First-principles data

We ran DFT (r2SCAN) on the titanium palladium nickel germanide Ti2Pd3NiGe3 in Amm2, orthorhombic (+1.5% biaxial strain in the (001) plane) and found that its lattice parameter a is 3.762 angstrom, its cell length b is 11.46 angstrom, its lattice constant c is 6.421 angstrom, its ρ is 8.297 g/cm^3, its mean nearest-neighbour distance is 2.524 angstrom and its shortest bond length from Ge to its first coordination sphere is 2.443 angstrom.

When the lead cadmium tin sulfide Pb4CdSnS6 in P2/m, monoclinic is calculated with HSE12s, the calculated electronic band gap is 0.26 eV.

We ran DFT-PBEsol on the lithium silver gold antimonide Li2AgAuSb4 in P1, triclinic and found that its ρ is 7.287 g/cm^3, its mean nearest-neighbour distance is 2.749 angstrom, its lattice parameter a is 5.767 angstrom, its cell length b is 6.101 angstrom, its lattice constant c is 6.157 angstrom and its average Sb-site bond length (first coordination sphere) is 2.908 angstrom.

When intermetallic Ru3CuAl6 in P3m1, trigonal is calculated with MACE-MPA-0 (machine-learned potential), the compression modulus is 132 GPa.

We ran DFT-PBEsol on cubic AlLaO3 in Pm-3m, cubic (-1% biaxial strain in the (001) plane) and found that its strain energy E_s is 2.780 meV per atom and its direction-averaged in-plane stress σ_ip (positive for tension) is -4.236 GPa.

When MgPd6Ga in P4/mmm is calculated with AM05 (remark: doubtful: it includes the strain energy of another functional's geometry), the heat of formation is -0.46 eV per atom.

We ran PBEsol+DMFT on the vanadium gallium carbide V2GaC in P63/mmc, hexagonal (+2% biaxial strain in the (0001) plane, other dimensions held) and found that its largest local d moment surviving at long times in the paramagnet is 0.147 μB, its instantaneous d-shell moment (maximum over sites) is 1.806 μB and its QP mass enhancement is 1.218.

We ran HSE06+BSE on Ga2S2Te in I41md, tetragonal (+1% uniaxial strain along [100]) and found that its lowest direct exciton binding energy is 0.371 eV and its refractive index n at 589 nm with electron-hole interaction is 2.734.

We ran DFT-PBEsol on PdAuCu3 in C2/c and found that its mean density of states in a window of roughly ±0.2 eV centred on E_F is 0.310 states/eV per atom.

When As2Sn2Te5 in P3m1, trigonal (P3m1 order with 36% unlike pairs) is calculated with rMGGAC, the mean density of states in a window of roughly ±0.4 eV centred on E_F is 0.171 states/eV per atom.

We ran PET-MAD-S 1.6 (machine-learned potential) on intermetallic Pt4Cu2InGa in P4/mmm, tetragonal (remark: without LO-TO splitting) and found that its highest phonon wavenumber at q = 0 (without LO–TO splitting) is 221 cm^-1.

We ran HSE12s on Cd3Mg3Se2Te4 in Cm, monoclinic and found that its calculated min. direct gap is 2.268 eV.

We ran PET-MAD-S 1.6 (machine-learned potential) on the tantalum tungsten molybdenum arsenide TaW4MoAs6 in P3m1, trigonal and found that its elastic constant C11 is 134.1 GPa, its elastic constant C12 is 157.8 GPa, its elastic constant C13 is 50.62 GPa, its elastic constant C33 is 573.7 GPa and its elastic constant C44 is 14.50 GPa.

We ran GLLB-SC on CaSn2Te3 in P-3m1 (+2% biaxial strain in the (0001) plane) and found that its hole conductivity effective mass (directional harmonic mean) is 0.183 m0.

When AlB3N4 in Amm2, orthorhombic is calculated with DFT (r2SCAN), the ρ is 3.280 g/cm^3, the mean nearest-neighbour distance is 1.581 angstrom, the lattice parameter a is 2.669 angstrom, the cell length b is 6.501 angstrom, the lattice constant c is 6.737 angstrom and the mean bond length between the Al site and its 4 nearest neighbours is 1.792 angstrom.

We ran PET-OMat-S (machine-learned potential) on Hf3Ta3GeSi2 in P-62m and found that its heat of formation is -0.54 eV per atom.